Task: estimate the WC result for tetragonal Pb₅C₃Ge₂ [I4̄m2].
Answer: E_f 1.1 eV per atom

Q: What does SevenNet-0+D3(BJ) (machine-learned potential) give for monoclinic Mg₄CdZnO₆ [C2/m]?
A: The E_f is -2.3 eV per atom.

Task: estimate the HSE06 result for orthorhombic CsCuSe [Cmcm].
Answer: E_f -0.9 eV per atom

Q: What does r2SCAN give for chalcopyrite copper indium telluride?
A: The E_f is -0.4 eV per atom.
In experiments on it, the formation enthalpy is -107.1 kJ/mol.